First-principles data

We ran GGA-PBEsol on the zinc–vacancy complex (Zn_Sc–V_Sc) in cubic Sc2O3 (most stable configuration on the diffusion path) (remark: the pair may not be bound; a rival form or path lies close; not checked against measurements) and found that its relaxation volume (charge -4, Fermi level at the valence band top) is 11.8 Å³ and its relaxation volume (charge -4, Fermi level at the conduction band bottom) is 7.9 Å³.
When W(CO)6 on a (2×1)-O overlayer at threefold hollows on W(110), θ_O = 1/2 ML (molecular adsorbate, areal density 0.88 nm⁻²) is calculated with r²SCAN+rVV10 (remark: at best metastable, as a reacted form is lower in r2SCAN+rVV10), the deformation energy of the surface is 0.54 eV, the deformation energy of the adsorbate is 3.71 eV, the interaction energy of the deformed adsorbate and surface is -5.32 eV and the nonlocal dispersion term of the adsorption energy is -0.94 eV.
We ran HSE on the tantalum–vacancy complex (Ta_Sn–V_Sn) in rutile SnO2 (charge -2, spin 1/2, about C1 symmetry, nucleus: Sn with 6 O at 2.06 to 2.08 Å, 3.57 Å from the atom with the most spin) (remark: the isotropic part lacks core polarization) and found that its isotropic ¹¹⁹Sn hyperfine coupling a is 22.7 MHz and its axial ¹¹⁹Sn hyperfine coupling b (A∥ = a + 2b) is -0.83 MHz.
When an O atom (bonded to 4 Zn; 2.76 Å from the defect) at an O vacancy (charge +2; the missing O was bonded to 1 Ga and 3 Zn; nearest metals Zn at 2.3 Å, Zn at 2.8 Å, Zn at 3.3 Å, Zn at 3.3 Å and Zn at 3.6 Å) in Ga-Zn-O in the amorphous phase (Ga:Zn at. ratio 1:2) is calculated with HSE06 on r²SCAN geometries (remark: such values missed their lab check; a learned potential made the glass; includes a lasting rearrangement of the glass), the quadrupole coupling C_Q of ¹⁷O is 2.19 MHz.